Calculated properties

Q: What does DFT-HSE06 give for lithium in an interstitial position adjacent to substitutional silicon on the hafnium site in monoclinic hafnium oxide (#14) (charge 0, spin 1/2, about C1 symmetry, nucleus: O with 1 Li at 1.90 Å and 3 Hf at 2.12 to 2.21 Å, 2.73 Å from the atom with the most spin) (remark: this charge is never the stable one)?
A: The ¹⁷O isotropic hyperfine coupling constant is -20.3 MHz, the uniaxial hyperfine constant b of the oxygen-17 nucleus (A∥ = a + 2b) is -4.54 MHz, the ¹⁷O NQCC is 1.05 MHz, the EFG asymmetry (Vxx − Vyy)/Vzz is 0.29, the net unpaired spin inside the atomic Voronoi polyhedron is 0.034 electrons and the s contribution to the site's PAW-sphere spin magnetisation is 0.002 electrons.

Q: What does DD-PBE0 on HSE06 geometries give for Pd on Al's site in α-Al2O3 (R-3c) (charge -2, spin 1/2, about C1 symmetry, nucleus: O with 3 Al at 1.80 to 1.92 Å and 1 Pd at 2.30 Å, 2.3 Å from the atom with the most spin)?
A: The ¹⁷O isotropic hyperfine coupling constant is -49.1 MHz, the uniaxial hyperfine constant b of the oxygen-17 nucleus (A∥ = a + 2b) is -9.67 MHz and the net unpaired spin inside the atomic Voronoi polyhedron is 0.057 electrons.